First-principles data

PW91 run on rock-salt ZnO (110) [Fm-3m], film thickness 10.7 Å finished: electron work function = 5.19 eV [expt.: ZnO (wurtzite, P63mc): work function = 4.5 eV (nominal, varies with doping and surface)]
r²SCAN run on TiW4 (110) [C2/m], film thickness 8.4 Å finished: electron work function = 4.40 eV
GGA-PBE run on PdNiGe2 (010) [P21/m], film thickness 5.3 Å finished: electron work function = 4.45 eV
DFT-LDA run on PdAuSn8 [C222], (010) surface, 17.4 Å film finished: electron work function = 4.24 eV
r²SCAN run on NbMoS3Se, Cl substituting for S (site 1 of 3) in a sheet, 16.7% Cl finished: electron work function = 5.70 eV
GGA-PBE run on CoAg (11-20) [R-3m], film thickness 6.8 Å finished: electron work function = 4.27 eV
r²SCAN run on RhCo (001) [C2/m], film thickness 11.8 Å finished: electron work function = 4.66 eV
rev-vdW-DF2 run on Hf3Ge2 [P4/mbm], (100) surface, 3.5 Å film finished: electron work function = 4.15 eV